Calculated properties

gas-phase dissociation GaMe2(NSi2H6) → GaMe(NSi2H6) + CH3 by CCSD(T)//ωB97X-D3(BJ) (remark: not checked against measurements) -> ΔE_diss(0 K) 3.29 eV
gas-phase dissociation Ti(NH2)2(NMe2)2 → Ti(NH2)(NMe2)2 + NH2 by r2SCAN-D4//ωB97X-D3(BJ) (remark: not checked against measurements) -> ΔE_diss(0 K) 3.75 eV
gas-phase dissociation BMe2(NH2) → BMe2 + NH2 by PBE0-D3(BJ)//ωB97X-D3(BJ) (remark: not checked against measurements) -> ΔE_diss(0 K) 5.67 eV
the gas-phase dissociation SnF3Cl → SnF2Cl + F by B2GP-PLYP-D3(BJ)//ωB97X-D3(BJ) (remark: not checked against measurements) -> ΔE_diss(0 K) 4.53 eV
the gas-phase dissociation AlH2F → AlH2 + F by CCSD(T)//ωB97X-D3(BJ) (remark: not checked against measurements) -> ΔE_diss(0 K) 6.84 eV
the gas-phase dissociation Ru(CO)(PF3) → Ru(PF3) + CO by B2GP-PLYP-D3(BJ)//ωB97X-D3(BJ) (remark: not checked against measurements; a ground state's spin is unsure) -> ΔE_diss(0 K) 2.17 eV
the gas-phase dissociation AlBr3(NCMe) → AlBr3 + MeCN, NCMe: acetonitrile by r2SCAN-D4//ωB97X-D3(BJ) (remark: not checked against measurements) -> ΔE_diss(0 K) 1.23 eV
Al(OH)(g) dissociating to Al(g) and OH(g) by PBE0-D3(BJ)//ωB97X-D3(BJ) (remark: not checked against measurements) -> ΔE_diss(0 K) 5.40 eV